Compound & Symmetry & Functional & Remark & Result \\
\hline
Mn5Fe2Pt3 & P4/mmm & PET-OMat-S (machine-learned potential) & doubtful: it relaxed to a cell whose proportions differ from the given one's by over 8% & volume 13.6 Å³/atom \\
AlCuRu2 & P2/m & RPA@r²SCAN & - & energy of formation -0.05 eV/atom \\
C2H4N2S2 & P21/c & r²SCAN+D3(BJ) & - & density 1.644 g/cm³; mean distance to the nearest neighbour 1.178 Å; β of the conventional cell 106.1 °; shortest distance from N to its first shell of neighbours 1.030 Å; longest distance from N to its first shell of neighbours 1.030 Å \\
AsS2 & C2/m & r²SCAN+D3(BJ) & - & mean electron mass 0.61 m_e \\